Simulation summary

[transition-state theory on r2SCAN+rVV10] bare W(110), reaction Zr(NMe2)4 → Zr(NMe2)3* + NMe2* (Zr(NMe2)4 = tetrakis(dimethylamido)zirconium) at a full inhibitor layer of acetic acid (bound by AcOH → C2H3O2* + ½ H2; 7.4 per nm²), less one molecule per cell,, 1.48 nm² cell, gas at 10 Pa (remark: not checked against measurements; a higher saddle may lie on the way; from a constrained structure, not a true saddle; the inhibitors move aside, over an unknown barrier; the product can fall back, so it assumes a further step that takes 1 s; with estimated vibrations): lg(r_net / s⁻¹) per site, competing pathways excluded, T = 150 °C = -33.7, lg(r_net / s⁻¹) per site, competing pathways excluded, T = 250 °C = -29.0, lg(r_net / s⁻¹) per site, competing pathways excluded, T = 350 °C = -27.5
[HSE06 on r2SCAN+rVV10 geometries] rutile-phase TiO2 containing 1 Ca and 2 Ta in place of Ti atoms per 8 formula units, most stable configuration found, cell and ions fully relaxed, Cm symmetry (remark: not checked against measurements): calculated Eg = 3.65 eV
[RPA@PBEsol//r2SCAN+rVV10] EtSH adsorbed on Si(100)-(2×1), with one H on each dimer atom, coverage 0.85 per nm², intact (remark: not checked against measurements): adsorption energy E_ads (negative = exothermic) = -0.22 eV
[r2SCAN] substitutional P on Si sites at the (114)[1-10] symmetric tilt grain boundary of C11b-MoSi2, solute on the Si site 3.5 Å away from the interface plane, boundary area of 0.81 nm² per solute atom (remark: not checked against measurements): segregation energy relative to a substitutional site in bulk MoSi2 (negative = favorable segregation) = -0.20 eV